First-principles data

MoSTe (P3m1), sheet, 2 layers | r2SCAN+rVV10 (remark: doubtful) | ionization potential: 6.07 eV
hexagonal MgGdGa (P-62m, #189) | PBEsol | average volume per atom: 22.3 Å³/atom